Calculated properties

RPBE on r2SCAN geometries gives interstitial K in amorphous TiN (relaxed from the largest voids, site-averaged) (remark: the same calculation in r2SCAN missed its lab check; a learned potential made the glass; the glass settled further at some sites; an estimate, as the glass settled further at some sites; single hops understate the barrier to diffusion) a solution energy at the easiest hop's saddle against bulk K of 5.23 eV. RPBE on r2SCAN geometries gives interstitial V in amorphous Ru50Ti50 (relaxed from the largest voids, site-averaged) (remark: not checked against measurements; a learned potential made the glass; other atoms move most in some hops) a solution energy at the easiest hop's saddle against bulk V of 1.25 eV. r2SCAN meta-GGA predicts that an extra Cu atom in amorphous TiN (relaxed from the largest voids, mean over sites) (remark: this method missed its lab check; a learned potential made the glass; an estimate, as the glass settled further at some sites; single hops understate the barrier to diffusion) has a solution energy at the easiest hop's saddle against bulk Cu of 2.50 eV. r2SCAN meta-GGA predicts that an extra P atom in amorphous W2C (relaxed from the largest voids, mean over sites) (remark: this method missed its lab check; a learned potential made the glass; an estimate, as the glass settled further at some sites; the glass settled further at some sites; single hops understate the barrier to diffusion) has a solution energy at the easiest hop's saddle against bulk P of 1.79 eV. PBEsol on r2SCAN geometries gives interstitial Ta in amorphous Pd80Si20 (relaxed from the largest voids, site-averaged) (remark: not checked against measurements; a learned potential made the glass; other atoms move most in some hops) a solution energy at the easiest hop's saddle against bulk Ta of 0.61 eV. r2SCAN meta-GGA gives interstitial Zn in amorphous Ir45Ta55 (relaxed from the largest voids, site-averaged) (remark: not checked against measurements; a learned potential made the glass; other atoms move most in some hops) a solution energy at the easiest hop's saddle against bulk Zn of 1.58 eV. r2SCAN meta-GGA gives interstitial La in amorphous Cu50Ta50 (relaxed from the largest voids, site-averaged) (remark: not checked against measurements; a learned potential made the glass; other atoms move most in some hops) a solution energy at the easiest hop's saddle against bulk La of 3.09 eV. r2SCAN meta-GGA gives an extra In atom in amorphous TiB2 (relaxed from the largest voids, mean over sites) (remark: this method missed its lab check; a learned potential made the glass; an estimate, as the glass settled further at some sites; some hops end in hardly any well; the glass settled further at some sites; single hops understate the barrier to diffusion) a solution energy at the easiest hop's saddle against bulk In of 4.63 eV. r2SCAN meta-GGA predicts that interstitial Ga in amorphous TiB2 (relaxed from the largest voids, site-averaged) (remark: this method missed its lab check; a learned potential made the glass; other atoms move most in some hops; the glass settled further at some sites; an estimate, as the glass settled further at some sites; single hops understate the barrier to diffusion) has a solution energy at the easiest hop's saddle against bulk Ga of 2.23 eV. PBEsol on r2SCAN geometries predicts that interstitial Bi in amorphous TaN (relaxed from the largest voids, site-averaged) (remark: the same calculation in r2SCAN missed its lab check; a learned potential made the glass; other atoms move most in some hops; an estimate, as the glass settled further at some sites; single hops understate the barrier to diffusion) has a solution energy at the easiest hop's saddle against bulk Bi of 5.12 eV. r2SCAN meta-GGA predicts that interstitial Re in amorphous W50Si20N30 (relaxed from the largest voids, site-averaged) (remark: this method missed its lab check; a learned potential made the glass; an estimate, as the glass settled further at some sites; a lower path may be missing; single hops understate the barrier to diffusion) has a solution energy at the easiest hop's saddle against bulk Re of 2.58 eV. PBEsol on r2SCAN geometries predicts that interstitial In in amorphous Ta4N5 (relaxed from the largest voids, site-averaged) (remark: the same calculation in r2SCAN missed its lab check; a learned potential made the glass; other atoms move most in some hops; an estimate, as the glass settled further at some sites; single hops understate the barrier to diffusion) has a solution energy at the easiest hop's saddle against bulk In of 3.02 eV. r2SCAN meta-GGA gives interstitial W in amorphous Ti37Al27C36 (relaxed from the largest voids, site-averaged) (remark: this method missed its lab check; a learned potential made the glass; an estimate, as the glass settled further at some sites; other atoms move most in some hops; single hops understate the barrier to diffusion) a solution energy at the easiest hop's saddle against bulk W of 2.35 eV. RPBE on r2SCAN geometries predicts that interstitial In in amorphous Ru72B28 (relaxed from the largest voids, site-averaged) (remark: not checked against measurements; a learned potential made the glass; other atoms move most in some hops) has a solution energy at the easiest hop's saddle against bulk In of 3.66 eV. r2SCAN meta-GGA predicts that interstitial Li in amorphous Ni60Nb40 (relaxed from the largest voids, site-averaged) (remark: not checked against measurements; a learned potential made the glass; some hops don't start from their lowest state) has a solution energy at the easiest hop's saddle against bulk Li of 1.98 eV. r2SCAN meta-GGA predicts that interstitial In in amorphous W2C (relaxed from the largest voids, site-averaged) (remark: this method missed its lab check; a learned potential made the glass; an estimate, as the glass settled further at some sites; single hops understate the barrier to diffusion) has a solution energy at the easiest hop's saddle against bulk In of 4.72 eV.